Task: estimate the rVV10 result for Hf2SSe3 (Fmm2).
Answer: lowest zone-center optical phonon frequency (negative if imaginary) 56.47 cm⁻¹

Task: estimate the DFT-r2SCAN result for Cs3LiPd2H4 (Amm2).
Answer: lowest zone-center optical phonon frequency (negative if imaginary) -231.1 cm⁻¹